{"compound": "orthorhombic As2TeS2", "space_group": "Pnn2", "method": "r²SCAN+rVV10", "calculated Eg [eV]": 1.38}